Simulation summary

rock-salt MgO, point defect Os_Mg, charge -1, spin 1/2, about D4h symmetry, nucleus: Mg with 6 O at 2.08 to 2.13 Å, 2.94 Å from the atom with the most spin, mean of 4 alike by r2SCAN on HSE06 geometries (remark: the isotropic part lacks core polarization) → isotropic hyperfine constant a(²⁵Mg) -0.48 MHz, b(²⁵Mg) = (A∥ − a)/2 -0.13 MHz
B4 ZnO, nearest-neighbor Mg_Zn–Ag_Zn pair, charge +1, spin 1, about C1 symmetry, nucleus: Mg with 4 O at 1.93 to 1.96 Å, part of the defect, 3.35 Å from the atom with the most spin by HSE06 (remark: the isotropic part lacks core polarization) → isotropic hyperfine constant a(²⁵Mg) 0.40 MHz, b(²⁵Mg) = (A∥ − a)/2 -0.09 MHz
w-AlN, nearest-neighbor Mg_Al–B_Al pair, charge +1, spin 1, about Cs symmetry, nucleus: Mg with 4 N at 1.99 to 2.35 Å, part of the defect, 2.88 Å from the atom with the most spin by HSE06 (remark: the isotropic part lacks core polarization) → isotropic hyperfine constant a(²⁵Mg) 4.36 MHz, b(²⁵Mg) = (A∥ − a)/2 -0.76 MHz